First-principles data

Q: What does r2SCAN molecular dynamics give for a knocked-on oxygen atom in MgO (space group Fm-3m) (bonded to 6 Mg, 184-atom cell at 0 K, kicked along [0.63 1 -0.58], 40° from pointing at a bonded neighbour, on a line that passes 0.9 Å from the Mg atom 3.5 Å ahead, one trajectory after a recoil of 81 eV)?
A: The number of magnesium vacancies remaining is 0.00, the number of oxygen vacancies remaining is 1, the number of displaced atoms remaining (interstitial, off-site or antisite) is 2, the like-atom replacement count is 0.00 and the final displacement of the primary knock-on atom is 4.8 Å.